DFT results

We ran BEEF-vdW on rev-vdW-DF2 geometries on an ordered monolayer of the alkyne C14H26 (R-C≡CH → RCC* + ½ H2, R = dodecyl) on adsorbate-free Co(0001) surface (4.76 molecules per square nanometre, with 1 in the computational cell) (remark: not checked against measurements; uncertain by about 0.2 μB) and found that its change in the ferromagnetic slab's spin moment on coating is -1.2 μB per molecule.